Sr3Au3Ge2 [Cmcm, No. 63] was studied in r2SCAN meta-GGA, where its formation energy per atom equals -0.7 eV per atom. Within r2SCAN meta-GGA, Sc2OsTl [P4/mmm] is found to have an interband imaginary permittivity ε″ at 0.5 eV of 42, an interband imaginary permittivity ε″ at 0.75 eV of 17, an interband imaginary permittivity ε″ at 1 eV of 9.5, an interband imaginary permittivity ε″ at 1.25 eV of 12, an interband imaginary permittivity ε″ at 1.5 eV of 31 and an interband imaginary permittivity ε″ at 2 eV of 25.